Computed values

CdSc2O4 (Fd-3m) was studied in r²SCAN+rVV10, where its energy of formation equals -3.2 eV per atom.
Cd2Sn2As3P (C2, monoclinic) was studied in HSE06, where its energy of formation equals -0.2 eV per atom.